With DFT-r2SCAN, we obtain for Au self-diffusion along the Σ7 (321)[-111] symmetric tilt grain boundary in fcc Au (remark: this method missed its lab check; may depend on the cell's width) a minimum activation energy over directions, referenced to bulk diffusion of -0.41 eV.
Calculations on Cu self-diffusion along the Σ27 (115)[1-10] symmetric tilt grain boundary in fcc Cu with DFT-PBEsol (remark: the same calculation in r2SCAN missed its lab check; may depend on the cell's width) yield a minimum activation energy over directions, referenced to bulk diffusion of -0.75 eV.